Calculated properties

Task: estimate the r2SCAN result for AlBa3O5 (space group Pnma).
Answer: ρ 5.58 g/cm3, decomposition energy ΔEd (compound minus competing phases) 46 meV/atom and cohesive energy Ec 5.51 eV atom⁻¹

Task: estimate the r2SCAN+rVV10 result for orthorhombic SiSr2 (space group Pnma).
Answer: ρ 3.42 g/cm3, decomposition energy ΔEd (compound minus competing phases) -37 meV/atom and cohesive energy Ec 3.38 eV atom⁻¹

Q: What does r2SCAN give for As3Cu2Gd2O (space group P4/nmm)?
A: The ρ is 7.95 g/cm3, the decomposition energy ΔEd (compound minus competing phases) is 2 meV/atom, the cohesive energy Ec is 4.80 eV atom⁻¹ and the density of states at the Fermi level is 0.37 per eV per atom.

Task: estimate the r2SCAN+U result for schafarzikite-type NiO4Sb2.
Answer: ρ 5.75 g/cm3 and decomposition energy ΔEd (compound minus competing phases) -28 meV/atom

Task: estimate the r2SCAN+rVV10 result for GeO6TeZn (space group P312).
Answer: ρ 6.26 g/cm3, decomposition energy ΔEd (compound minus competing phases) 9 meV/atom and cohesive energy Ec 4.31 eV atom⁻¹

Task: estimate the r2SCAN result for BeCd3Se4 (space group P-43m).
Answer: ρ 5.40 g/cm3, decomposition energy ΔEd (compound minus competing phases) 41 meV/atom and cohesive energy Ec 2.91 eV atom⁻¹

Task: estimate the r2SCAN result for N2ScTi2 (space group C2/m).
Answer: ρ 4.62 g/cm3, decomposition energy ΔEd (compound minus competing phases) 68 meV/atom, cohesive energy Ec 6.26 eV atom⁻¹ and density of states at the Fermi level 0.34 per eV per atom

Q: What does r2SCAN give for HfNTa (space group P3m1)?
A: The ρ is 14.52 g/cm3, the decomposition energy ΔEd (compound minus competing phases) is 89 meV/atom, the cohesive energy Ec is 7.58 eV atom⁻¹ and the density of states at the Fermi level is 0.20 per eV per atom.

Q: What does r2SCAN give for GeLi2Se3 (space group Cmc21)?
A: The ρ is 3.74 g/cm3, the decomposition energy ΔEd (compound minus competing phases) is 2 meV/atom and the cohesive energy Ec is 3.34 eV atom⁻¹.

Task: estimate the r2SCAN result for Al4Ta2Zr (space group I4/mmm).
Answer: ρ 7.66 g/cm3, decomposition energy ΔEd (compound minus competing phases) 28 meV/atom, cohesive energy Ec 5.54 eV atom⁻¹ and density of states at the Fermi level 0.23 per eV per atom

Q: What does r2SCAN give for Heusler Co2NbAl (space group Fm-3m)?
A: The ρ is 7.56 g/cm3, the decomposition energy ΔEd (compound minus competing phases) is -123 meV/atom, the cohesive energy Ec is 5.31 eV atom⁻¹ and the density of states at the Fermi level is 0.20 per eV per atom.

In experiments on BaY2Se4 (Pnma), the density is 5.17 g/cm³ (CaFe2O4 type, X-ray).
Task: estimate the r2SCAN result for BaY2Se4 (space group Pnma).
Answer: ρ 5.14 g/cm3, decomposition energy ΔEd (compound minus competing phases) -61 meV/atom and cohesive energy Ec 5.23 eV atom⁻¹